DFT results

DFT-PBEsol gives Hf substituting for Er in ErMn2Si2 (I4/mmm) (1 in 5) an energy of substitution of -0.1 eV.

rVV10 gives the (100) surface of CaGa2Al2 (P4/nmm) (4.3 Å film) (remark: doubtful) an electronic density of states near the Fermi level (within about 0.2 eV) of 0.412 states/eV per atom.